| crystal | system | theory | result |
|---|---|---|---|
| α-Al$_{2}$O$_{3}$ | Al-site C neighboring O-site Cl, +1 charge state, S = 1/2, symmetry close to C1 | r2SCAN on HSE06 geometries | net spin on all the Al atoms 0.04 electrons; net spin on all the C atoms 0.70 electrons; net spin on all the Cl atoms 0.05 electrons; net spin on all the O atoms 0.21 electrons |
| w-AlN | Al-site Fe, charge state -1, S = 2, approximately Cs symmetry | DD-PBE0 on HSE06 geometries | net spin on all the Al atoms 0.09 electrons; net spin on all the Fe atoms 3.61 electrons; net spin on all the N atoms 0.30 electrons |